[r²SCAN] substitutional N on the O site in amorphous In-Ga-O (In:Ga = 3:1), charge +1, as N bonded to an O, with O bonded to In at 2.22 Å, In at 2.32 Å, and N bonded to Ga at 1.88 Å, In at 2.14 Å, In at 2.31 Å (remark: a learned potential made the glass): O-N bond length = 1.493 Å, highest harmonic wavenumber of the defect's atoms, with the host held = 817 cm-1, Bader charge of that O = -0.86 e, Bader charge of that N = -0.89 e